Computed values

formula	space group	functional	volume [A^3/atom]
CdMg3O4	R-3m	r²SCAN	10.2
SnZnSe$_{2}$ (tin zinc selenide)	I$\bar{4}$2d	WC	25.1
Sc5Zn4Al	P4/mmm	r²SCAN+SOC	18.6
Ir$_{3}$V$_{3}$Ge$_{2}$Si	P$\bar{6}$2m	PET-OMat-S (machine-learned potential)	14.7